formula  symmetry  functional  computed bandgap energy [eV]
Ag4TeSeS6  P1  HSE06  2.3